formula	symmetry	system	method	remark	result
Mn2Fe9Co5	P4/mmm	neutral missing Mn atom (site 1 of 2), 32 atoms per supercell, pure elements as reference	r2SCAN	-	formation enthalpy 1.61 eV
BaIn2S2Se2	Cccm	N substituting for S, 1 in 8	HSE03	-	computed maximum bandgap in the neighbourhood of the Fermi energy 1.785 eV; computed energy gap between occupied and unoccupied states 1.785 eV; net spin magnetisation per cell 1 Bohr magnetons; max. atomic spin moment ms 0.768 Bohr magnetons
Ag4Cu5	P-1	(001) surface, 5.8 Å film	r2SCAN	-	computed bandgap 0.00 eV
Ti3W5	C2/m	neutral Ti-on-W antisite (next to 2 Ti and 6 W), 24 atoms per supercell	r2SCAN+SOC	-	density of states within about 0.4 eV of the Fermi energy 0.975 states/eV per atom
ScHf2Al9	P4/mmm	Pb at the Al position (site 4 of 4), 1 out of 36	r2SCAN	-	ΔE_sub 1.73 eV
ReTe2	-	neutral missing Te atom (site 2 of 4) in a sheet, 36 atoms per supercell	PBEsol	doubtful	E_vac − E_VBM 4.45 eV
AgCu2 (11-20) surface	P-3m1	6.7-Å-thick slab	EAM (force field)	-	surface formation energy 1.18 J/m2
In2Ga3P3S3	Pm	neutral missing S atom (2-fold site), 33 atoms per supercell	HSEsol	-	computed maximum bandgap in the neighbourhood of the Fermi energy 1.458 eV; computed energy gap between occupied and unoccupied states 1.458 eV
Sc4Co2Au (0001) surface	R-3m	14.2-Å-thick slab	PBEsol	-	computed bandgap 0.00 eV
MgCd2S2Se (100) surface	Imm2	4.1-Å-thick slab	PBEsol+D3	-	electron affinity 3.60 eV
GaPbIO6	P312	(11-20) surface, 7.8 Å film	optPBE-vdW	doubtful: it includes the strain energy of another functional's geometry	surface formation energy 1.09 J/m2
A-type Tb2O3 (0001) surface	-	17.3-Å-thick slab	r2SCAN	doubtful: the cell isn't fully relaxed	magnetic moment 2.40 μ_B/atom
Ba2Pt (11-20) surface	R-3m	13.5-Å-thick slab	LDA	doubtful: it includes the strain energy of another functional's geometry	surface formation energy 0.57 J/m2
beta-GaS	-	Pb at the S position, 1 out of 16	LDA	doubtful: the moment doesn't fit the electron count, so bands are partly filled on this k-mesh	net spin magnetisation per cell 0.625 Bohr magnetons; max. atomic spin moment ms 0.079 Bohr magnetons
Na3NiF6	P21/c	O substituting for F (site 2 of 3), 1 in 24	BEEF-vdW	doubtful: it includes the strain energy of another functional's geometry	ΔE_sub 2.90 eV
Ge2TeSe2S4	C2/m	-	HSE06	-	computed bandgap 0.41 eV
SnSi10C	Pm	P substituting for Si (site 10 of 10), 1 in 40	HSE06	-	computed energy gap between occupied and unoccupied states 0.000 eV
CaAu2Al	P63/mmc	Hf at the Ca position, 1 out of 8	mBEEF	-	density of states within about 0.4 eV of the Fermi energy 0.361 states/eV per atom
PdNi2Ge2Si	P4mm	-	vdW-DF-cx	-	density of states within about 0.4 eV of the Fermi energy 0.451 states/eV per atom
PdAuAl4	P4/mmm	-	r2SCAN+D3(BJ)-ATM+SOC	-	density of states within about 0.2 eV of the Fermi energy 0.333 states/eV per atom
Mg2Cd3STe4 (010) surface	Cm	9.0-Å-thick slab	HISS+SOC	-	electron affinity 3.37 eV
ZrTa2AlC4	P1	-	r2SCAN	-	cell volume per atom 11.3 Å³/atom
AlB2-type ZrB2	-	Cu at the Zr position, dopant: Cu, 12.5%	r2SCAN	-	density of states within about 0.4 eV of the Fermi energy 0.158 states/eV per atom
Sr3Cu2Ge3	Cmcm	neutral Ge interstitial, 32-atom cell, from the pure elements	PET-MAD-S 1.6 (machine-learned potential)	-	formation enthalpy 0.08 eV
Ca2SnSe4	Pbam	(010) surface, 11.7 Å film	PBEsol	-	surface formation energy 0.62 J/m2
hcp Ru	P63/mmc	Al at a substitutional site, 1 out of 36	BEEF-vdW	-	density of states within about 0.4 eV of the Fermi energy 0.916 states/eV per atom
HfSe3	P21/m	Cu at the Se position (site 1 of 3), 1 out of 24	HSE06+D3(BJ)	-	computed energy gap between occupied and unoccupied states 0.000 eV
ScTiRh	P4/nmm	Fe substituting for Rh, 1 in 8	PBEsol	-	density of states within about 0.4 eV of the Fermi energy 1.035 states/eV per atom
Zr4CoNi3Ge4	I-42m	-	PBEsol	-	density of states within about 0.4 eV of the Fermi energy 0.688 states/eV per atom; mixing enthalpy with respect to P4/nmm ZrCoGe and P4/nmm ZrNiGe 4.631 meV atom⁻¹
Zr5NiSb3	P63/mcm	Co at the Ni position, 1 out of 4	PET-OMat-S (machine-learned potential)	-	ΔE_sub 0.40 eV
Cu2HgSnSe3Te	Cm	neutral missing Sn atom, 32 atoms per supercell	r2SCAN	-	density of states within about 0.4 eV of the Fermi energy 0.479 states/eV per atom
CeTeCl	-	(001) film, about 8 Å thick	HSE06	doubtful	electron affinity 4.59 eV